1. wurtzite ZnS, Na_Zn, substitution level 1/18: vdW-DF2 substitution energy 0.80 eV
2. rhombohedral Pd8AuSn6 [R-3], (11-20) surface, film thickness 7.8 Å: HSE06 density of states within about 0.2 eV of the Fermi level 0.407 states/eV per atom
3. tetragonal TiPt9Pd2 [P4/mmm], Ag_Pd, substitution level 1/4: r²SCAN lattice constant a 3.930 Å, lattice constant c 11.81 Å, mean distance from the doped site to its 12 nearest neighbours 2.806 Å, change in volume per atom 0.508 %
4. orthorhombic SrCaAuSi3 [Fmmm]: BEEF-vdW density of states within about 0.4 eV of the Fermi level 0.221 states/eV per atom